Computed values

Compound, Case, Theory, Remark, Binding energy offset of the titanium 2p3/2 photoemission peak from the substrate's own peak [eV]
bare TiN(100), "surface Ti atom (bonded to 5 N, and to N of the adsorbate; 0.1 Å below the adsorbate-free surface's top heavy atom) beside intact adsorbed Hf(NMe2)4, coverage 0.86 per nm²", RPBE ΔSCF on r²SCAN+rVV10 geometries, "its lab check passed, but had no case like this", -0.11
bare C54-phase TiSi2(001), "surface Ti atom (bonded to 8 Si, and to C and Co of the adsorbate; level with the adsorbate-free surface's top heavy atom) beside reacted CoCp(CO)2 (split into C5H5Co (on Si and Ti), CO (on Ti) and CO (on Si and Ti)), coverage 0.64 per nm²", RPBE ΔSCF on r²SCAN+rVV10 geometries, "its lab check passed, but had no case like this; the thin slab distorts; the surface is metastable, as it has a lower form; other products may be lower", 0.27